Calculated properties

When orthorhombic ordered Cs₀.₅Rb₀.₅NaZrO₃ (space group Amm2) is calculated with MACE-MPA-0 (machine-learned potential), the Hill-averaged shear modulus G_H is 17.64 GPa, the VRH-averaged elastic modulus E is 46.91 GPa, the maximum zone-centre vibrational frequency of the computational cell is 684.1 cm⁻¹, the isotropic Poisson ratio (VRH) is 0.330, the polycrystalline longitudinal sound velocity is 4.087 km/s and the isotropic aggregate V_S is 2.061 km/s.